DFT results

With HSE06+D3(BJ), we obtain for a magnesium-on-platinum substitution (MgPt) in sudovikovite (PtSe2) (5.56% Mg substitution) (remark: doubtful: the average over energy may be far from the value at the Fermi level itself, and can even change the other way) a density of states within about 0.4 eV of the Fermi energy of 0.111 states/eV per atom.
With r2SCAN, we obtain for Nb4SbSe8 in F-43m a density of states within about 0.4 eV of the Fermi energy of 0.646 states/eV per atom.
With r2SCAN+SOC, we obtain for a zinc-on-copper substitution (ZnCu) in Cu2HgSnS2Te2 in C2, monoclinic (substituted fraction x = 1/8) a density of states within about 0.4 eV of the Fermi energy of 0.215 states/eV per atom.
Calculations on W substituting for Cr in CaCrNiAs2 in I-4m2 (1 in 5) with r2SCAN+rVV10 (remark: doubtful) yield a density of states within about 0.4 eV of the Fermi energy of 0.384 states/eV per atom, an electron spin polarization in an energy window around EF of 64.93 %, a net magnetic moment of the simulation cell (spin only) of 10 Bohr magnetons and a highest spin magnetic moment among all atomic sites of 2.916 Bohr magnetons.